* CuAg₃Cd₂I₈ in No. 5: r2SCAN E_f -0.6 eV/atom
* Ta₃NbMo₄ in No. 229: r2SCAN E_f -0.2 eV/atom
* Y₂NBi in No. 129: HSE06 (remark: doubtful: it includes the strain energy of another functional's geometry) E_f -1.5 eV/atom
* Ca2Ni2Zn in Immm: LDA (remark: doubtful: it includes the strain energy of another functional's geometry) E_f -0.2 eV/atom